Computed values

[HSE12s] intermetallic Fe5CoNi4(110) slab (space group P4/mmm), film thickness 3.5 Å: magnetic moment per atom = 2.3 μB/atom
[HSE06 hybrid DFT] intermetallic MgLaSn (space group P63/mmc), neutral vacant La site (Va_La) (site 1 of 2), calculated in a cell of 36 atoms: near-Fermi-level density of states (DOS, window half-width ≈ 0.4 eV) = 0.439 states/eV per atom